Within DFT (r2SCAN), amorphous indium tungsten oxide with In:W = 14:1 (remark: a learned potential made the glass; not checked against measurements) is found to have a share of In atoms with coordination number 4 of 2 %, a share of In atoms with coordination number 5 of 34 %, a share of In atoms with coordination number 6 of 61 % and a share of In atoms with coordination number 7 of 4 %.